Compound	Symmetry	Case	Method	Remark	Result
InGa<sub>3</sub>Al<sub>2</sub>N<sub>6</sub>	Cm, monoclinic	+2% strain applied along the [010] axis	MACE-MPA-0 (machine-learned potential)	-	energy relative to the unstrained structure 3.734 meV/atom; stress along the uniaxial loading direction (positive for tension) 4.951 GPa
ordered In<sub>0.5</sub>AlGa<sub>0.5</sub>S<sub>3</sub>	R3, rhombohedral	+2.4% isotropic strain within the (11-20) plane	PET-MAD-S 1.6+D3(BJ) (machine-learned potential)	-	energy relative to the unstrained structure 10.89 meV/atom; ⟨σ<sub>∥</sub>⟩ (tension positive) 3.795 GPa
GeSi2O6	C222	-0.5% uniaxial strain along [100]	GGA-PBEsol	-	energy relative to the unstrained structure 0.120 meV/atom; stress along the uniaxial loading direction (positive for tension) -0.584 GPa
WS<sub>2</sub>	-	free-standing 2D crystal, both in-plane lattice constants changed by +1.2%	Stillinger-Weber (force field)	-	energy relative to the unstrained structure 3.710 meV/atom; avg. in-plane σ<sub>2D</sub> (tension > 0) 1.742 N/m
LaYO<sub>3</sub>	P-3m1, trigonal	+1% biaxial strain parallel to (10-10), zero out-of-plane strain	GGA-PBEsol	-	energy relative to the unstrained structure 2.498 meV/atom; ⟨σ<sub>∥</sub>⟩ (tension positive) 2.679 GPa
TaW<sub>4</sub>GeSi<sub>9</sub>	I4mm, tetragonal	+1% biaxial strain parallel to (001), zero out-of-plane strain	PET-OMAD-S (machine-learned potential)	-	energy relative to the unstrained structure 4.033 meV/atom; ⟨σ<sub>∥</sub>⟩ (tension positive) 4.605 GPa
antiperovskite Ca3SnO	Pm-3m	+0.75% uniaxial strain along [001]	GGA-PBE	-	energy relative to the unstrained structure 0.268 meV/atom; stress along the uniaxial loading direction (positive for tension) 0.633 GPa
rutile TiO2	P42/mnm	+5.4% shear strain between [110] and [001]	rigid-ion Morse (force field)	-	energy relative to the unstrained structure 12.93 meV/atom; shear stress 7.348 GPa
InGa3O6	Cm	-2.4% biaxial strain in the (100) plane	CHGNet 0.3.0 (machine-learned potential)	-	energy relative to the unstrained structure 5.232 meV/atom; ⟨σ<sub>∥</sub>⟩ (tension positive) -2.733 GPa
ordered SrHf<sub>0.5</sub>Ti<sub>0.5</sub>O<sub>3</sub>	Amm2, orthorhombic	-1% isotropic strain within the (001) plane	GGA-PBEsol	-	energy relative to the unstrained structure 2.866 meV/atom; ⟨σ<sub>∥</sub>⟩ (tension positive) -3.359 GPa
CuPt-ordered InAs<sub>0.5</sub>Sb<sub>0.5</sub>	-	+1% isotropic strain within the (10-10) plane	GGA-PBEsol	-	energy relative to the unstrained structure 1.616 meV/atom; ⟨σ<sub>∥</sub>⟩ (tension positive) 0.846 GPa
NbMoO<sub>5</sub>	Amm2, orthorhombic	-2.4% isotropic strain within the (001) plane	GGA-PBEsol	doubtful	energy relative to the unstrained structure 20.17 meV/atom
La<sub>2</sub>NiO<sub>4</sub>	Fmmm, orthorhombic	+3% [110]/[001] shear strain	PET-OMat-S (machine-learned potential)	-	energy relative to the unstrained structure 2.465 meV/atom; shear stress 1.893 GPa
ordered Bi<sub>2</sub>Se<sub>1.5</sub>Te<sub>1.5</sub>	Pm, monoclinic	+1.5% isotropic strain within the (001) plane	SevenNet-0+D3(BJ) (machine-learned potential)	-	energy relative to the unstrained structure 1.784 meV/atom; ⟨σ<sub>∥</sub>⟩ (tension positive) 0.629 GPa
T-La<sub>2</sub>CuO<sub>4</sub>	I4/mmm, tetragonal	+3% isotropic strain within the (001) plane	TPSS	-	energy relative to the unstrained structure 16.80 meV/atom; ⟨σ<sub>∥</sub>⟩ (tension positive) 6.595 GPa
MoSSe	-	sheet, +2% biaxial strain in its plane	GGA-PBE	-	energy relative to the unstrained structure 10.53 meV/atom; avg. in-plane σ<sub>2D</sub> (tension > 0) 2.765 N/m
La<sub>3</sub>ScO<sub>6</sub>	R-3, rhombohedral	-1% isotropic strain within the (11-20) plane	GGA-PBE	-	energy relative to the unstrained structure 2.065 meV/atom; ⟨σ<sub>∥</sub>⟩ (tension positive) -1.901 GPa
tetragonal WO<sub>3</sub>	P4/nmm, tetragonal	-3% biaxial strain parallel to (001), zero out-of-plane strain	GGA-PBE	-	energy relative to the unstrained structure 42.65 meV/atom; ⟨σ<sub>∥</sub>⟩ (tension positive) -16.86 GPa
Ga<sub>2</sub>AlP<sub>3</sub>	I-4m2, tetragonal	+1% strain applied along the [100] axis	MACE-MPA-0 (machine-learned potential)	-	energy relative to the unstrained structure 0.732 meV/atom; stress along the uniaxial loading direction (positive for tension) 1.124 GPa
Ti<sub>6</sub>CN<sub>5</sub>	C2/m, monoclinic	+1.5% isotropic strain within the (001) plane	GFN1-xTB (tight binding)	-	energy relative to the unstrained structure 5.919 meV/atom; ⟨σ<sub>∥</sub>⟩ (tension positive) 5.727 GPa
CuAu-ordered GaAs<sub>0.5</sub>Sb<sub>0.5</sub>	-	-2.4% isotropic strain within the (001) plane	r2SCAN+SOC	-	energy relative to the unstrained structure 10.30 meV/atom; ⟨σ<sub>∥</sub>⟩ (tension positive) -2.761 GPa
beta-GaAlO<sub>3</sub>	-	+5.4% [010]/[001] shear strain	PET-OMAD-S (machine-learned potential)	-	energy relative to the unstrained structure 5.254 meV/atom; shear stress 3.072 GPa
HfOsSi	P-62m	+2.4% uniaxial strain along [11-20], other dimensions held	r²SCAN	-	energy relative to the unstrained structure 11.11 meV/atom; stress along the uniaxial loading direction (positive for tension) 9.255 GPa
Zr3N2	R-3c	+2.4% shear strain between [0001] and [1-100]	PET-OMat-S (machine-learned potential)	-	energy relative to the unstrained structure 2.477 meV/atom; shear stress 2.261 GPa